First-principles data

Crystal & Symmetry & Case & Theory & Remark & top zone-centre optical mode [cm^-1] \\
\hline
GaAlAsSb & Pmc2$_{1}$ & biaxial ε$_{∥}$ = +1%, (100) plane & HSE06 & without LO-TO splitting & 348 \\
MoRh$_{2}$Al & P4/mmm & - & PBEsol & without LO-TO splitting & 348 \\
low-pressure Mg$_{3}$BN$_{3}$ & - & uniaxial strain ε = +3% along [1$\bar{1}$00] & r2SCAN & without LO-TO splitting & 1842 \\
MgPtPd$_{2}$ & P4/mmm & biaxial ε$_{∥}$ = +1%, (001) plane & HSE12s & without LO-TO splitting & 252 \\
Si$_{2}$GeSn & Cm & uniaxial strain ε = -1% along [010] & GFN1-xTB (tight binding) & without LO-TO splitting & 473 \\
Ga$_{2}$S$_{2}$Te & I4$_{1}$md & [100] axis strained by +3%, remaining dimensions unchanged & r2SCAN & without LO-TO splitting & 377 \\
KZn4P3 & R-3m & - & PET-OMat-S (machine-learned potential) & without LO-TO splitting & 310 \\
MnRh2Al3 & P4/mmm & -1.5% biaxial strain in the (001) plane & HSE06 & without LO-TO splitting & 396 \\
LiS$_{8}$ & C2/m & - & rVV10 & without LO-TO splitting & 665 \\
InAlPSb & R3m & - & PBEsol & without LO-TO splitting & 338 \\
CrSbF6 & R-3 & - & PBEsol & without LO-TO splitting & 556 \\
Sc$_{2}$MoO$_{6}$ & I$\bar{4}$2m & - & PET-OMat-S (machine-learned potential) & without LO-TO splitting & 885 \\
Ta$_{2}$WGeSi$_{5}$ & C2 & - & PBEsol & without LO-TO splitting & 414 \\
Al$_{4}$P$_{3}$As & R3m & at a pressure of 6 GPa & r2SCAN & without LO-TO splitting & 497 \\
ScIn$_{2}$BN$_{4}$ & C2/m & - & r2SCAN & without LO-TO splitting & 699 \\
AuIn$_{2}$ & Fm$\bar{3}$m & uniaxial strain ε = +1.6% along [111] & HSE06 & without LO-TO splitting & 118 \\